[r2SCAN+rVV10] otherwise clean (10-10)-oriented GaN surface, reaction C2H5* + H* → C2H6(g) (recombinative desorption) at two bonded surface atoms (Ga-C2H5 and N-H), slab model with a 1.32 nm² lateral cell: zero-point correction to the activation barrier = -0.15 eV, zero-point correction to the reaction energy (to the separated products) = -0.06 eV
[r2SCAN+rVV10] otherwise H-saturated 4H-SiC(0001), reaction SiCl3CH3(g) → SiCl2CH3* + Cl* (dissociative adsorption) at two neighbouring top atoms (bare Si and bare Si), slab model with a 0.98 nm² lateral cell (remark: a structure isn't fully relaxed): zero-point correction to the activation barrier (from the adsorbed state) = 0.00 eV
[r2SCAN+rVV10] clean Ru(0001), reaction SiH3(NiPr2) → SiH3* + NiPr2* (dissociative adsorption), slab model with a 1.01 nm² lateral cell (remark: other bonds change too): zero-point correction to the activation barrier (from the start of the path) = -0.04 eV, zero-point correction to the transition-state energy (relative to the separated reactants) = -0.18 eV, zero-point correction to the reaction energy (from the separated reactants to the product) = -0.15 eV
[r2SCAN+rVV10] hydrogen-terminated germanium (111) with one Ge-H bond per top-layer atom, etch step (*Ge)GeF3 + HF(g) → *GeH + GeF4(g) (HF breaking the last Ge-Ge back bond; once the site has reacted with 2 HF), simulation box with 1.25 nm² in-plane area (remark: other bonds change too): zero-point correction to the activation barrier (from the adsorbed state) = -0.15 eV, zero-point correction to the transition-state energy (relative to the separated reactants) = -0.08 eV
[r2SCAN+rVV10] clean Mo(110), reaction NMe2* → MeN=CH2* + H* (ligand's decomposition on a metal; following HNMe2 → NMe2* + H), slab model with a 1.12 nm² lateral cell: zero-point correction to the activation barrier = -0.15 eV, zero-point correction to the reaction energy = -0.15 eV
[r2SCAN+rVV10] clean Si(100) surface in the p(2×2) buckled-dimer reconstruction, etch step (*Si)2(*SiI)SiI → the surface without it + SiI2(g) (SiI2 leaving, with its neighbour's I; once the site has reacted with 1 I2), periodic surface cell, 1.18 nm² in area (remark: it's only for a move to another site; the saddle may be that of another motion): zero-point correction to the activation barrier = -0.08 eV
[r2SCAN+rVV10] (01-12) face of α-AlF3 after addition of one AlF3 formula unit, ligand transfer F* + SiCl4 → Cl* + SiFCl3, which hands Cl to the added Al atom (originally bonded to 5 F; already with 2 Cl in place of as many F), periodic surface cell, 1.92 nm² in area: zero-point correction to the activation barrier (from the adsorbed state) = -0.01 eV, zero-point correction to the transition-state energy (relative to the separated reactants) = 0.02 eV, zero-point correction to the adsorption energy before reaction = 0.03 eV
[r2SCAN+rVV10] bare (0001) surface of α-Al2O3, etch step PF3(g) → F (on 1 Al) + PF2 (on 1 Al and 1 O) (PF3 breaking its P-F bond), simulation box with 1.37 nm² in-plane area: zero-point correction to the activation barrier (from the adsorbed state) = -0.02 eV, zero-point correction to the transition-state energy (relative to the separated reactants) = 0.00 eV, zero-point correction to the adsorption energy before reaction = 0.02 eV, zero-point correction to the reaction energy (from the separated reactants to the product) = 0.01 eV
[r2SCAN+rVV10] Rh(111) whose terrace holds 9.1 F atoms per nm², etch step *RhF2 + *F → RhF3(g) (the Rh is an adatom, and takes F from the terrace), periodic surface cell, 0.99 nm² in area (remark: r2SCAN+rVV10's magnetism here may be an artefact): zero-point correction to the activation barrier = 0.00 eV
[r2SCAN+rVV10] Si(001)-(2×1):Cl, reaction SiH2(g) + Cl* → SiH2Cl* (insertion in a surface bond) at a surface Ge atom next to Ge, slab model with a 2.36 nm² lateral cell: zero-point correction to the activation barrier (from the adsorbed state) = 0.00 eV
[r2SCAN+rVV10] amorphous Si3N4 with 4.3 F and 4.3 NH per nm², etch step (*N)SiF3 + COF2(g) → *N(COF) + SiF4(g) (COF2 breaking the last Si-N back bond; once the site has reacted with 2 HF), at the Si that starts bonded to F at 1.57, F at 1.58, F at 1.58 and N at 1.67 Å, whose 1.67 Å bond breaks, 1.16 nm² cell (remark: one patch of a glass that a learned potential made; one site of one small amorphous model; the surface is metastable, as it has a lower form): zero-point correction to the activation barrier (from the adsorbed state) = -0.02 eV, zero-point correction to the transition-state energy (relative to the separated reactants) = -0.01 eV, zero-point correction to the adsorption energy before reaction = 0.02 eV
[r2SCAN+rVV10] clean Si(001)-2x1 with its in-plane lattice constant changed by −1.5%, reaction As (adatom) + Si (top layer) → As (top layer) + Si (adatom) (an adatom's exchange into the top layer), slab model with a 2.29 nm² lateral cell: zero-point correction to the activation barrier = -0.02 eV, zero-point correction to the reaction energy = -0.01 eV
[r2SCAN+rVV10] a-SiO2 carrying 1.4 free OH nm⁻², ligand transfer O* + Htfac → O-H* + tfac* (tfac = trifluoroacetylacetonate), which hands tfac to a top Si atom (originally bonded to 4 O), periodic surface cell, 1.45 nm² in area (remark: one patch of a glass that a learned potential made; the site is in a strained three-membered ring; the surface is metastable, as it has a lower form): zero-point correction to the activation barrier (from the adsorbed state) = -0.02 eV, zero-point correction to the transition-state energy (relative to the separated reactants) = -0.01 eV, zero-point correction to the adsorption energy before reaction = 0.01 eV
[r2SCAN+rVV10] clean InAs(110) surface, reaction Al(CH3)3(g) → Al(CH3)2* + CH3* (dissociative adsorption; Al(CH3)2 goes to the As atom and CH3 to the In atom) at two bonded surface atoms (bare In and bare As), slab model with a 1.57 nm² lateral cell: zero-point correction to the activation barrier (from the adsorbed state) = -0.01 eV, zero-point correction to the transition-state energy (relative to the separated reactants) = 0.05 eV, zero-point correction to the adsorption energy before reaction = 0.06 eV, zero-point correction to the reaction energy (from the separated reactants to the product) = 0.05 eV
[r2SCAN+rVV10] clean Si(001)-2×1, strained by −3.0% in its plane, reaction Al (second layer) + Si (top layer) → Al (top layer) + Si (second layer) (direct exchange between the top two layers; the two bonded atoms swap places directly, with no adatom or vacancy to help), 2.22 nm² cell (remark: its electronic state is in doubt; the reference surface relaxed to a lower form): zero-point correction to the activation barrier = -0.05 eV
[r2SCAN+rVV10] bare amorphous HfO2, etch step (*F)3(*O)2(*OH)HfF → the surface without it + HfF4(g) (HfF4 leaving; once the site has reacted with 4 HF), 1.19 nm² cell (remark: one patch of a glass that a learned potential made; the saddle covers only part of the step): zero-point correction to the activation barrier = -0.05 eV
[r2SCAN+rVV10] W(110) whose terrace holds 5.3 Cl atoms per nm², etch step *WCl3 + *Cl → WCl4(g) (the W is an adatom, and takes Cl from the terrace), periodic surface cell, 1.13 nm² in area: zero-point correction to the activation barrier (from the start of the path) = -0.01 eV
[r2SCAN+rVV10] OH-terminated amorphous InGaZnO4 (6.9 OH/nm²), reaction O-H* + O-AlMe(OiPr)* → (O)2Al(OiPr)* + CH4 (later ligand exchange; following O-H* + AlMe2(OiPr) → O-AlMe(OiPr)* + CH4; the grafted Al is bonded to two O of the surface), slab model with a 1.16 nm² lateral cell (remark: one patch of a glass that a learned potential made): zero-point correction to the activation barrier = -0.03 eV, zero-point correction to the reaction energy (to the separated products) = -0.04 eV
[r2SCAN+rVV10] clean Si(001)-2×1 with one Ga atom at the nearest top-layer site of the same type, not bonded to the site, reaction BH3(g) → BH2* + H* (dissociative adsorption) at the two atoms of one dimer (bare Si and bare Si), slab model with a 2.36 nm² lateral cell: zero-point correction to the activation barrier (from the adsorbed state) = -0.05 eV, zero-point correction to the transition-state energy (relative to the separated reactants) = 0.06 eV, zero-point correction to the adsorption energy before reaction = 0.11 eV, zero-point correction to the reaction energy (from the separated reactants to the product) = 0.07 eV
[r2SCAN+rVV10] hydroxylated monoclinic ZrO2(-111) with 4.5 bridging OH/nm², reaction O-HfCl3* + H2O → O-HfCl2(OH)* + HCl (co-reactant's ligand exchange; following O-H* + HfCl4 → O-HfCl3* + HCl; the grafted Hf is bonded to two O and one OH of the surface), slab model with a 1.33 nm² lateral cell (remark: the saddle covers only part of the step): zero-point correction to the activation barrier (from the adsorbed state) = -0.05 eV, zero-point correction to the transition-state energy (relative to the separated reactants) = 0.06 eV
[r2SCAN+rVV10] clean (001) surface of GaAs in the β2(2×4) structure, reaction AsH3(g) → AsH2* + H* (dissociative adsorption; AsH2 goes to the Ga atom and H to the As atom) at a threefold atom at the trench's edge and the dimer atom that it bears (bare Ga and bare As), slab model with a 2.55 nm² lateral cell: zero-point correction to the activation barrier (from the adsorbed state) = -0.09 eV, zero-point correction to the transition-state energy (relative to the separated reactants) = -0.04 eV, zero-point correction to the adsorption energy before reaction = 0.06 eV, zero-point correction to the reaction energy (from the separated reactants to the product) = 0.04 eV
[r2SCAN+rVV10] Ir(111) whose terrace holds 8.8 F atoms per nm², etch step *IrF3 + *F → IrF4(g) (the Ir is an adatom, and takes F from the terrace), periodic surface cell, 1.02 nm² in area: zero-point correction to the activation barrier = -0.02 eV
[r2SCAN+rVV10] bare (100)-oriented MgO substrate, etch step *Mg + *OH + HCl(g) → *Mg-Cl + H2O(g) (HCl turning OH into H2O; once the site has reacted with 1 HCl), simulation box with 1.41 nm² in-plane area: zero-point correction to the activation barrier (from the adsorbed state) = -0.05 eV, zero-point correction to the transition-state energy (relative to the separated reactants) = -0.03 eV, zero-point correction to the adsorption energy before reaction = 0.02 eV, zero-point correction to the reaction energy (from the separated reactants to the separated products) = 0.04 eV
[r2SCAN+rVV10] hydroxylated hexagonal La2O3(0001), with 10.0 OH per nm², reaction O-H* + AlCl3 → O-AlCl2* + HCl (first ligand exchange), 1.20 nm² cell (remark: the saddle may be that of another motion): zero-point correction to the activation barrier (from an intermediate) = -0.12 eV, zero-point correction to the transition-state energy (relative to the separated reactants) = -0.05 eV